Computed values

Within rev-vdW-DF2, (CH3)2NNH2 adsorbed on Ir(111) precovered with 1.9 (EtCp) per nm² (1.61 nm² cell) is found to have a net Bader charge of the adsorbate of 0.23 e, a work function change upon adsorption, ΔΦ of -0.27 eV and a maximum harmonic vibrational wavenumber of the adsorbate of 3328 cm-1.

Within rev-vdW-DF2, SiHCl$_{3}$ on Ni-terminated δ-Ni$_{2}$Si(100) (b < a < c setting) with 13.4 Si nm⁻² preadsorbed (slab cell with a surface area of 1.05 nm²) is found to have a net Bader charge of the adsorbate of -0.06 e, a work function change upon adsorption, ΔΦ of 0.10 eV and a maximum harmonic vibrational wavenumber of the adsorbate of 2191 cm-1.

W(NtBu)2(NMe2)2 adsorbed on bare Pd(111) (intact molecule, surface coverage 0.61 nm^-2) was studied in r2SCAN+rVV10, where its net Bader charge of the adsorbate equals 0.29 e and its adsorption-induced work function change equals -1.66 eV.

O adatom on Mo(321) precovered with 5.4 I atoms per nm² (slab cell with a surface area of 1.11 nm²) was studied in rev-vdW-DF2, where its net Bader charge of the adsorbate equals -1.07 e, its work function change upon adsorption, ΔΦ equals 0.05 eV and its maximum harmonic vibrational wavenumber of the adsorbate equals 522 cm-1.

Within rev-vdW-DF2, a SiH$_{3}$SiH$_{2}$SiH$_{2}$ surface species on NiSi(010) with Ni and Si in the outermost layer (axis lengths b < a < c) (remark: an adsorbate has partly split) is found to have a net Bader charge of the adsorbate of 0.18 e and a work-function difference between the surface with and without the adsorbate, one adsorbate per 1.16 nm² of -0.18 eV.

SiH$_{3}$SiH$_{2}$SiH$_{2}$ adsorbed on the CO-precovered (3.4 nm⁻²), Co/Si-terminated CoSi(100) surface (slab cell with a surface area of 1.17 nm²) was studied in rev-vdW-DF2 (remark: an adsorbate has partly split), where its net Bader charge of the adsorbate equals 0.42 e, its work function change upon adsorption, ΔΦ equals -0.20 eV and its maximum harmonic vibrational wavenumber of the adsorbate equals 2163 cm-1.

SiH2I2 adsorbed on Si-terminated IrSi(011) (axes b < a < c) precovered with 2.5 CH2CHCH2 per nm² (1.57 nm² cell) was studied in rev-vdW-DF2 (remark: it may split as it lands), where its net Bader charge of the adsorbate equals 0.01 e, its work function change upon adsorption, ΔΦ equals 0.16 eV and its maximum harmonic vibrational wavenumber of the adsorbate equals 2185 cm-1.

Within rev-vdW-DF2, SiH$_{3}$SiH$_{2}$ adsorbate on RuSi(110) in the CsCl structure, terminated by both Ru and Si, carrying 12.3 preadsorbed F per nm² (slab cell with a surface area of 0.97 nm²) (remark: the surface itself rearranges; the layer rearranges into a lower form than its reference; a pose with a barely broken bond is lower; an adsorbate has partly split; an adsorbed state may be short-lived; the layer has a lower arrangement that the search missed; may include a further rebuilding of the surface) is found to have a net Bader charge of the adsorbate of 0.72 e, a work function change upon adsorption, ΔΦ of -0.63 eV and a maximum harmonic vibrational wavenumber of the adsorbate of 2217 cm-1.